Computed values

V_Si + 4 H near the Si$_{4}$O$_{5}$N$_{2}$/Si(001) interface, in the silicon, 1.0 Å away from interface 1 / HISS (remark: one site in one model; the defect moves or rebonds away from this site; not checked against measurements) / E$_{B}$ (positive = exothermic binding) from 4 atomic H, same charge +1 on both sides of the reaction 10.77 eV